Simulation summary

When an In atom (bonded to 5 O; 3.79 Å from the defect) at an O vacancy holding one H (charge +1; as H on metal; the missing O was bonded to 2 Ga and 1 Zn; nearest metals Ga at 1.7 Å, Zn at 1.8 Å, Ga at 2.1 Å, Zn at 3.6 Å and In at 3.6 Å) in melt-quenched amorphous InGaZnO4 (quench rate 3 K/ps) is calculated with r²SCAN (remark: such values missed their lab check, which had only other elements; a learned potential made the glass; includes a lasting rearrangement of the glass), the quadrupole coupling C_Q of ¹¹⁵In is 139 MHz and the field-gradient asymmetry η is 0.82.
We ran LAK on r²SCAN geometries on an In atom (bonded to 6 O at 2.11 to 2.27 Å) in a-In2O3 (quenched sample no. 1, free of defects) (remark: such values missed their lab check, which had only other elements; a learned potential made the glass) and found that its quadrupole coupling C_Q of ¹¹⁵In is -66 MHz.
When an In atom (bonded to 6 O; to 5 O without the defect; 2.05 Å from the defect) at an O vacancy (charge +2; the missing O was bonded to 3 In and 1 Ga; nearest metals In at 2.0 Å, In at 2.4 Å, In at 2.7 Å, Ga at 2.9 Å and In at 3.2 Å) in amorphous InGaZnO_x (In/Ga/Zn molar ratio 4/2/3) is calculated with HSE06 on r²SCAN geometries (remark: such values missed their lab check, which had only other elements; a learned potential made the glass; the sign means little, as η is near 1), the quadrupole coupling C_Q of ¹¹⁵In is -180 MHz.
When an In atom (bonded to 6 O; 3.62 Å from the defect) at interstitial H (charge -1; as a hydroxyl; nearest metals In at 2.6 Å, Ga at 2.7 Å, In at 2.7 Å, In at 3.1 Å and Zn at 3.2 Å) in amorphous InGaZnO_x (In/Ga/Zn molar ratio 10/1/1) is calculated with HSE06 on r²SCAN geometries (remark: such values missed their lab check, which had only other elements; a learned potential made the glass; metals trap two of the electrons, and in HSE06 such forms are almost never as stable as charge +1; includes a lasting rearrangement of the glass), the quadrupole coupling C_Q of ¹¹⁵In is -104 MHz.
When an In atom (bonded to 5 O; 2.90 Å from the defect) at interstitial H (charge -1; as H on metal; nearest metals In at 2.0 Å, In at 2.0 Å, In at 2.8 Å, In at 2.9 Å and In at 3.0 Å) in amorphous InGaZnO_x (In/Ga/Zn molar ratio 3/1/1) is calculated with LAK on r²SCAN geometries (remark: such values missed their lab check, which had only other elements; a learned potential made the glass; usually not the lowest form at this charge; includes a lasting rearrangement of the glass), the quadrupole coupling C_Q of ¹¹⁵In is 178 MHz.
When an In atom (with a share of the trapped electrons; neighbours O at 2.10, 2.27 and 2.35 Å; H at 2.28 Å; nearest metal In at 2.92 Å; 1.86 Å from the defect) at an O vacancy holding one H (charge -1; as H on metal; the missing O was bonded to 4 In; nearest metals In at 1.9 Å, In at 2.1 Å, In at 2.3 Å, In at 2.6 Å and Zn at 3.1 Å) in amorphous In-Zn oxide (In:Zn = 1:1) is calculated with LAK on r²SCAN geometries (remark: such values missed their lab check, which had only other elements; a learned potential made the glass; it may ionize in a larger cell; metals trap two of the electrons, and in HSE06 such forms are almost never as stable as charge +1), the quadrupole coupling C_Q of ¹¹⁵In is -370 MHz and the field-gradient asymmetry η is 0.80.
We ran LAK on r²SCAN geometries on an In atom (bonded to 6 O at 2.16 to 2.35 Å) in indium zinc oxide (amorphous, 5 In per 1 Zn) (quenched sample no. 2, free of defects) (remark: such values missed their lab check, which had only other elements; a learned potential made the glass) and found that its quadrupole coupling C_Q of ¹¹⁵In is 142 MHz.